r2SCAN gives MnCoZn₂ (P4mm, tetragonal) a density of states within about 0.4 eV of the Fermi level of 0.505 states/eV per atom, a spin polarisation near the Fermi level of -22.84 % and a largest spin moment on one atom of 3.823 μB. r2SCAN+SOC predicts that Zr on the Y site (ZrY) (8-fold site) in Mn5Si3-type Y₅Si₃ (1 in 20) has a density of states within about 0.4 eV of the Fermi level of 0.603 states/eV per atom.